## Mn2CoGaN (P4/mmm)
LDA (VWN) results
magnetic moment per atom: 0.48 μB per atom

## Fe4Ni (I4/mmm)
EAM (force field) results
remark: without LO-TO splitting
maximum zone-center phonon frequency (no LO-TO splitting): 360 cm⁻¹